First-principles data

Q: What does PBEsol on HSE06 geometries give for the oxygen-oxygen pair (O_i–O_i) in alpha-quartz SiO2 in #154 (charge 0, spin 1, about C1 symmetry, nucleus: O with 1 O at 1.20 Å, part of the defect and with the most spin)?
A: The isotropic ¹⁷O hyperfine constant A_iso is -11.5 MHz, the axial component of the ¹⁷O hyperfine tensor, (A∥ − A_iso)/2 is 44.1 MHz, the oxygen-17 quadrupole coupling constant (QCC) is -8.46 MHz and the spin-up minus spin-down electron count in the atom's Voronoi cell is 0.969 electrons.